r²SCAN+U predicts that trigonal K₃FeAs₂O₆ (P3̄m1) has a largest atomic magnetic moment of 4.04 μB, a net magnetization of 0.00 T and a FM stabilisation energy against the most favourable competing order of -3 meV per magnetic atom.